We ran HSE06 on MgPb3S3Se (space group Cm) and found that its volume is 25.2 Å³/atom. When Hf6AlN (space group R-3) is calculated with r2SCAN, the volume is 19.0 Å³/atom. When Ga4BAs4Sb (11-20) (space group R3m) (thickness t = 7.9 Å) is calculated with BEEF-vdW (remark: doubtful: it includes the strain energy of another functional's geometry), the surface energy is 0.34 J/m2. We ran PBEsol on In2AlGaSe4 (space group P1) and found that its longitudinal speed of sound in a polycrystal is 2.746 km/s, its transverse speed of sound in a polycrystal is 1.539 km/s and its elastic Debye temperature is 172.7 K.